Simulation summary

| Compound | Symmetry | Case | Method | Remark | Substitution energy [eV] |
|---|---|---|---|---|---|
| NiSnSb | R-3m, rhombohedral | bismuth substitutional on antimony (BiSb), 1 out of 8 | DFT-r2SCAN | - | 0.19 |
| Hf4BN2 | Cmcm, orthorhombic | sulfur substitutional on nitrogen (SN), 1 out of 12 | MACE-MPA-0 (machine-learned potential) | - | 1.52 |
| YB6 | Pm-3m, cubic | cadmium substitutional on yttrium (CdY), 1 out of 8 | r2SCAN+SOC | - | 4.72 |
| ilmenite-type MgTiO3 | - | arsenic substitutional on titanium (AsTi), 1 out of 8 | DFT-HSE06 | doubtful: it includes the strain energy of another functional's geometry | 7.55 |
| UFeC2 | P4/nmm, tetragonal | lutetium substitutional on uranium (LuU), 1 out of 8 | DFT-PBEsol | - | -0.43 |
| BaCu2P4 | Fddd, orthorhombic | oxygen substitutional on phosphorus (OP), 1 out of 24 | DFT-PBEsol | - | -1.25 |
| ScIn2N3 | P-3m1, trigonal | hafnium substitutional on scandium (HfSc), 1 out of 4 | MACE-MPA-0 (machine-learned potential) | - | 0.24 |
| Ni3Ga7 | Im-3m, cubic | palladium substitutional on nickel (PdNi), 1 out of 12 | DFT-PBEsol | - | -0.25 |
| CaRhGa3 | I4mm, tetragonal | silicon substitutional on gallium (SiGa) (8-fold site), 1 out of 15 | TM | doubtful: it includes the strain energy of another functional's geometry | -0.18 |
| Pd3CuSe6 | R3, rhombohedral | iron substitutional on palladium (FePd) (site 1 of 3), 1 out of 12 | DFT-HSE06 | doubtful | 1.05 |
| V2AlC MAX phase | - | chromium substitutional on vanadium (Cr_V), 1 out of 16 | mBEEF | doubtful: it includes the strain energy of another functional's geometry | 1.22 |
| LaRu2Ga2 | I4/mmm, tetragonal | platinum substitutional on ruthenium (PtRu), 1 out of 10 | DFT-PBEsol | - | -1.84 |
| Ta4CoP | I422, tetragonal | arsenic substitutional on phosphorus (AsP), 1 out of 4 | DFT-r2SCAN | - | 1.17 |
| Sr3Rh2Zn | R-3c, rhombohedral | barium substitutional on strontium (BaSr), 1 out of 12 | DFT-HSE06 | - | -0.03 |
| BeAg2SiTe4 | I-4, tetragonal | iron substitutional on silicon (FeSi), 1 out of 4 | r2SCAN+rVV10 | - | 0.78 |
| SrB2S4 | Cc, monoclinic | bismuth substitutional on sulfur (BiS) (site 2 of 4), 1 out of 24 | r2SCAN+D4 | - | 3.87 |
| Mg2FeCo3 | R-3m, rhombohedral | nickel substitutional on cobalt (NiCo), 1 out of 12 | DFT-PBEsol | - | -0.24 |
| ordered Mg0.5Hg0.5SnP2 | I-4, tetragonal | selenium substitutional on phosphorus (SeP), 1 out of 16 | PET-MAD-S 1.6 (machine-learned potential) | - | -0.62 |
| Zr4Co7Ge6 | Im-3m, cubic | nickel substitutional on germanium (NiGe), 1 out of 12 | DFT-HSE06 | - | 1.20 |
| Na2AgP | Cmcm | Cd substituting for Na, 1 in 16 | DFT-HSE06 | doubtful: it includes the strain energy of another functional's geometry | 1.34 |
| Ta2WSe4Te2 | P3m1, trigonal | sulfur substitutional on tellurium (STe) (site 1 of 2), 1 out of 8 | r2SCAN+rVV10 | - | -1.35 |
| akimotoite (MgSiO3) | - | gold substitutional on silicon (AuSi), 1 out of 8 | DFT-HSE06 | doubtful: two programs disagree under PBEsol | 11.06 |
| Ta | Im-3m | Co substituting for Ta, 1 in 32 | MACE-MPA-0 (machine-learned potential) | - | -0.07 |
| CaF2-type CoSi2 | - | tungsten substitutional on silicon (WSi), 1 out of 16 | DFT-HSE06 | - | 1.17 |